DFT results

| Crystal | System | Theory | Remark | ¹⁷O NMR quadrupolar coupling parameter C_Q [MHz] |
|---|---|---|---|---|
| amorphous Ga-Zn oxide (Ga:Zn = 1:1) | O atom (bonded to 1 Ga and 3 Zn; 2.61 Å from the defect) at an O vacancy (charge 0; the missing O was bonded to 1 Ga and 3 Zn; nearest metals Zn at 1.5 Å, Zn at 1.6 Å, Zn at 1.9 Å, Ga at 1.9 Å and Zn at 3.7 Å) | LAK on r2SCAN geometries | such values missed their lab check; a learned potential made the glass; the sign means little, as η is near 1 | -2.29 |